DFT results

PBE0-D3(BJ)/SMD//B3LYP-D4 predicts that the aqueous cleavage of the Ge-Si bond of Ge(OH)3-SiH3 (a cluster model of SiGe) by water (3 further explicit waters, in pure water, associative path) (remark: this method missed its lab check) has a Gibbs energy change ΔG for forming the prereaction complex from the separated reactants at 25 °C of 9.0 kJ mol⁻¹, a ΔG for forming the first intermediate, an adduct, from the separate reactants at 25 °C of 80.0 kJ mol⁻¹, a ΔG_TS2 relative to the free reactants (Ge-Si breaking, T = 25 °C) of 162.8 kJ mol⁻¹, a free energy of intermediate 2, with the bond cleaved and a new group on the centre, relative to the isolated reactants at 25 °C of 156.0 kJ mol⁻¹ and a G_rel of the product complex (25 °C, reference: infinitely separated reactants) of 5.2 kJ mol⁻¹.

HSE06 + Boltzmann transport with a constant relaxation time predicts that Pd5GaAs (P4/mmm) (r2SCAN structure) (remark: the same calculation in r2SCAN missed its lab check on Hall coefficients for a constant mean free path) has a 295 K ordinary Hall coeff. (low field, B along a, − for electrons, + for holes) of 6.18 ×10⁻¹⁰ m³/C, an ordinary weak-field Hall coefficient at 295 K with the field along the c axis (negative for electron-like carriers) of 1.35 ×10⁻¹⁰ m³/C and an orientationally averaged weak-field ordinary Hall coefficient at 295 K of 4.57 ×10⁻¹⁰ m³/C.